## Mg-Pt-Bi compound Mg3Pt12Bi (#123), neutral vacancy on the Mg sublattice (site 2 of 2), 32-atom cell
r²SCAN results
electronic density of states near the Fermi level (within about 0.4 eV): 0.686 states/eV per atom